Calculations on a (001)-oriented CoPtSi$_2$ surface (space group #4) (9.4 Å thick film) with r²SCAN yield an average nearest-neighbor distance ⟨d$_{NN}$⟩ of 2.330 Å, a film thickness (nucleus to nucleus) of 8.509 Å and a min. internuclear distance of 2.267 Å.
With PBEsol, we obtain for a (100)-oriented Zr$_3$Cr$_2$N$_5$ surface (space group #12) (8.8 Å thick film) an average nearest-neighbor distance ⟨d$_{NN}$⟩ of 2.057 Å, a film thickness (nucleus to nucleus) of 7.685 Å and a min. internuclear distance of 1.960 Å.
With HSE06, we obtain for a (100)-oriented BeCN$_2$ surface (space group #119) (5.9 Å thick film) an average nearest-neighbor distance ⟨d$_{NN}$⟩ of 1.318 Å, a film thickness (nucleus to nucleus) of 4.914 Å and a min. internuclear distance of 1.172 Å.
Calculations on a (001)-oriented NbW surface (space group #129) (12.9 Å thick film) with r²SCAN yield an average nearest-neighbor distance ⟨d$_{NN}$⟩ of 2.762 Å, a film thickness (nucleus to nucleus) of 11.15 Å and a min. internuclear distance of 2.739 Å.